Calculated properties

Task: estimate the PBEsol result for intermetallic Co₃Pd (R-3m, rhombohedral).
Answer: density of states within about 0.2 eV of the Fermi level 1.123 states/eV per atom, mean Fermi velocity 2.982 10⁵ m/s, spin polarisation near the Fermi level -70.83 % and largest spin moment on one atom 1.734 μB

Task: estimate the GFN1-xTB (tight binding) result for a freestanding sheet of W₃S₄Se₂.
Answer: mean electron mass 0.42 electron masses

Q: What does revPBE give for ordered FeAs₀.₅Sb₀.₅ (Amm2, orthorhombic)?
A: The calculated band gap is 0.00 eV.

Q: What does PBEsol give for the tantalum chromium nitride TaCrN₂ (P4/mmm, tetragonal)?
A: The density of states within about 0.2 eV of the Fermi level is 0.425 states/eV per atom, the mean Fermi velocity is 6.459 10⁵ m/s, the spin polarisation near the Fermi level is 3.66 % and the largest spin moment on one atom is 2.263 μB.